Y3Sc2 [R-3m] by HSEsol → D(E) averaged from about 0.2 eV below to about 0.2 eV above E_F 1.275 states/eV per atom
Co3Pt3Ni [R3m] by PBEsol → D(E) averaged from about 0.2 eV below to about 0.2 eV above E_F 1.048 states/eV per atom, electron spin polarization in an energy window around E_F -58.87 %, max. atomic spin moment m_s 1.936 Bohr magnetons
V3Mo3Al [P-1], (010) surface, 11.3 Å film by HSE12 → D(E) averaged from about 0.2 eV below to about 0.2 eV above E_F 0.449 states/eV per atom
Ag8Cu [P-31m], (0001)-oriented surface, 13.9 Å film by r²SCAN → D(E) averaged from about 0.2 eV below to about 0.2 eV above E_F 0.308 states/eV per atom